{"compound": "MgHgGe2P4", "space_group": "I-4", "system": "+1.2% [001] uniaxial strain", "method": "SevenNet-0+D3(BJ) (machine-learned potential)", "mean atomic volume [Å^3/atom]": 22.1}